## Li₃Ba₂NbN₄ (lithium barium niobium nitride) (C2/c)
MS0 results
remark: doubtful
average electron effective mass: 1.42 mₑ

## Sr8Pt4Cu12PbAs15 (I-4m2)
HSE12s results
DOS near EF (about ±0.4 eV): 0.313 states/eV per atom

## ZrCuGe (zirconium copper germanide) (I4/mmm), Si-on-Ge substitution (Si_Ge), 1-in-10 replacement
N12 results
remark: doubtful: it includes the strain energy of another functional's geometry
energy of substitution: -0.4 eV

## NbVRu₂ intermetallic (P4/mmm), (110)-oriented surface, 8.2 Å slab
LDA results
remark: doubtful: it includes the strain energy of another functional's geometry
γ_surf: 3.0 J m⁻²